First-principles data

formula	space group	case	method	remark	log10 of the vacancies per host atom needed to trap half of the P (100 °C)	log10 of the vacancies per host atom needed to trap half of the P (400 °C)	log10 of the vacancies per host atom needed to trap half of the P (800 °C)
Ni3Al (trinickel aluminide)	Pm-3m	P bound to the Al vacancy	RPBE on rescaled r²SCAN geometries	not checked against measurements; run without spin, though r2SCAN would give the crystal moments	-44.9	-25.8	-16.9
W (wolfram)	Pm-3n	P at a vacancy trap site, energetically preferred site on the W sublattice	RPBE on rescaled r²SCAN geometries	not checked against measurements	-85.9	-48.0	-30.5
Ta2N (tantalum heminitride)	P-31m	P bound to the N vacancy, energetically preferred site on the N sublattice	PBEsol on rescaled r²SCAN geometries	not checked against measurements; the lowest interstitial has a host atom off its site, which may take a high barrier to reach; in the undisturbed crystal it would dissolve less, bind to vacancies more strongly and perhaps move faster	-29.9	-16.5	-10.3